DFT results

the intermediate in the aqueous cleavage of the Si-Si bond of Si(SiH3)F2-SiH3 (a cluster model of silicon) by H3PO4, 3 further explicit waters, etchant at 1 mol/L, associative path; at this point: adduct; ωB97M-V/SMD//B3LYP-D4; IAO partial charge of the leaving silicon atom 0.37 e; Si-O Wiberg bond order (new bond) 0.14